First-principles data

We ran HISS on a Ge dangling bond (backed by three Ge) with B in place of the Ge near the interface of GeO2 on Ge(001) (0.8 Å into the Ge from interface 1) (remark: one site in one model; not checked against measurements) and found that its passivation reaction energy (negative if exothermic) exchanging atoms with α-rhombohedral B and Ge (Fermi level at mid-gap of Ge) is 1.00 eV.